Calculated properties

## Hf2TiN3 [P-3m1], neutral Hf vacancy, 24-atom cell
DFT-PBEsol results
mean outward relaxation of the nearest neighbours around the defect: 0.073 Å
largest displacement of a host atom: 0.121 Å